Calculated properties

Calculations on a surface Si atom (bonded to 3 O, and to O of the adsorbate; 0.5 Å below the adsorbate-free surface's top heavy atom) beside reacted acetylacetone (enol) (turned into C5H9O2 (with H from the slab, on Si)) on α-cristobalite SiO₂(101) containing 4.9 Si–H bonds per nm² (coverage 0.61 per nm²) with r2SCAN ΔSCF on r2SCAN+rVV10 geometries (remark: its lab check passed, but had no case like this; other products may be lower) yield an E_B(Si 2p3/2) (adsorbate-free surface E_vac = 0, calibrated to one experimental line) of 108.17 eV, a silicon 2p3/2 core-electron binding energy shift (ΔCEBE) from the same level in the substrate of -0.21 eV, an initial-state term of ΔE_B(Si 2p3/2) relative to the substrate line of -0.11 eV and a final-state (screening) contribution to the Si 2p3/2 binding energy shift from the substrate line of -0.10 eV.

With RPBE ΔSCF on r2SCAN+rVV10 geometries, we obtain for a surface Si atom (bonded to 4 Ni and Si, and to O of the adsorbate; level with the adsorbate-free surface's top heavy atom) beside intact adsorbed tBuOH on bare NiSi(010), in the setting Pnma, whose b is the shortest axis (coverage 0.89 per nm²) (remark: its lab check passed, but had no case like this; the thin slab distorts; the surface is metastable, as it has a lower form) a Si 2p3/2 binding energy (referenced to the Fermi level, calibrated to one measured line) of 100.11 eV and a silicon 2p3/2 core-electron binding energy shift (ΔCEBE) from the same level in the substrate of 0.43 eV.

Calculations on a surface Si atom (bonded to 3 N, and to O of the adsorbate; 1.7 Å below the adsorbate-free surface's top heavy atom) beside reacted O3 (split into O (on N) and O2 (on Si)) on amorphous Si₃N₄ with surface densities of 4.3 F per nm² and 4.3 NH per nm² (coverage 0.86 per nm²) with r2SCAN ΔSCF on r2SCAN+rVV10 geometries (remark: its lab check passed, but had no case like this; one small patch, and a learned potential made the glass; the surface is metastable, as it has a lower form; other products may be lower) yield an E_B(Si 2p3/2) (adsorbate-free surface E_vac = 0, calibrated to one experimental line) of 107.12 eV, a silicon 2p3/2 core-electron binding energy shift (ΔCEBE) from the same level in the substrate of 0.11 eV, an initial-state term of ΔE_B(Si 2p3/2) relative to the substrate line of -0.02 eV and a final-state (screening) contribution to the Si 2p3/2 binding energy shift from the substrate line of 0.13 eV.

With PBEsol ΔSCF on r2SCAN+rVV10 geometries, we obtain for a Si atom (bonded to 3 C and Cl) of intact adsorbed SiMe3Cl on bare Pt(111) surface (coverage 0.94 per nm²) (remark: its lab check passed, but had no case like this; at best metastable, as a reacted form is lower) a Si 2p3/2 binding energy (referenced to the Fermi level, calibrated to one measured line) of 100.57 eV.

Calculations on a surface Si atom (bonded to 3 Ge, and to O of the adsorbate; 2.7 Å below the adsorbate-free surface's top heavy atom) beside reacted N2O (split into N2 (with no bond to the surface) and O (on Si)) on Si₀.₅Ge₀.₅(100) surface with OH bound to the Si atom and H to the Ge atom of each dimer, on alternating sides of the row (coverage 0.82 per nm²) with PBEsol ΔSCF on r2SCAN+rVV10 geometries (remark: one random arrangement of the alloy; other products may be lower) yield an E_B(Si 2p3/2) (adsorbate-free surface E_vac = 0, calibrated to one experimental line) of 104.55 eV and a silicon 2p3/2 core-electron binding energy shift (ΔCEBE) from the same level in the substrate of 0.79 eV.

Calculations on a surface Si atom (bonded to 3 Si, and to Cl of the adsorbate; 0.3 Å below the adsorbate-free surface's top heavy atom; one of 3 alike) beside reacted MoCl5 (split into Cl3Mo (on Si) and 2 × Cl (on Si)) on bare Si(100) slab with p(2×2) dimer buckling (coverage 0.85 per nm²) with PBEsol ΔSCF on r2SCAN+rVV10 geometries (remark: its lab check passed, but had no case like this; other products may be lower) yield an E_B(Si 2p3/2) (adsorbate-free surface E_vac = 0, calibrated to one experimental line) of 105.15 eV and a silicon 2p3/2 core-electron binding energy shift (ΔCEBE) from the same level in the substrate of 0.81 eV.

Calculations on a Si atom (in SiH2; bonded to 2 H, and to 2 O of the surface) of reacted SiH2 (turned into H3OSi (with OH from the slab, on O)) on OH-terminated amorphous HfO₂ (6.7 OH nm⁻²) (coverage 0.84 per nm²) with HSE06 ΔSCF on r2SCAN+rVV10 geometries (remark: its lab check passed, but had no case like this; one small patch, and a learned potential made the glass; other products may be lower; less sure, as electrons probably drifted into a level that the hole pulls down) yield an E_B(Si 2p3/2) (adsorbate-free surface E_vac = 0, calibrated to one experimental line) of 106.00 eV.

Calculations on a Si atom (in ClH2Si; bonded to 2 H and Cl, and to 3 Ta of the surface) of the adsorbed product of the step SiH2Cl2 → SiH2Cl* + Cl* on bare Ta(110) surface (coverage 0.81 per nm²) with PBEsol ΔSCF on r2SCAN+rVV10 geometries (remark: its lab check passed, but had no case like this; the product may have lower forms) yield a Si 2p3/2 binding energy (referenced to the Fermi level, calibrated to one measured line) of 100.16 eV.

With r2SCAN ΔSCF on r2SCAN+rVV10 geometries, we obtain for a Si atom (bonded to 3 H and N; one of 2 alike) of intact adsorbed trisilylamine on pristine monoclinic ZrO₂(-111) (coverage 0.75 per nm²) (remark: its lab check passed, but had no case like this; at best metastable, as a reacted form is lower) an E_B(Si 2p3/2) (adsorbate-free surface E_vac = 0, calibrated to one experimental line) of 105.91 eV.